First-principles data

Compound & Space group & Functional & Wavenumber ν̃ of the most intense IR line [1/cm] & Intensity of the strongest IR band [km/mol] & Total infrared absorption intensity [km/mol] & Frequency of the highest polar LO mode [1/cm] \\
\hline
orthorhombic AlScBa2S5 & Cmc21, no. 36 & r2SCAN+rVV10 and r2SCAN & 230 & 698 & 4224 & 509 \\
CrAsO4 & Cmmm & r2SCAN+U and HSE06 & 487 & 1496 & 5192 & 867 \\
InCl & Cmcm & r2SCAN+rVV10 and r2SCAN & 105 & 231 & 581 & 205 \\
monoclinic TiAl2Cl8 & C2/c, no. 15 & r2SCAN+U+rVV10 and HSE06 & 468 & 600 & 2100 & 572 \\